Cl_i in a-In-Ga-Zn-O (In:Ga:Zn = 1:3:6), mean of the values at the individual sites by HISS (remark: a learned potential made the glass; not checked against measurements; a lower hop is often missed; one hop doesn't show how mobile it is) → smallest single-hop migration energy barrier for Cl at charge -1 1.41 eV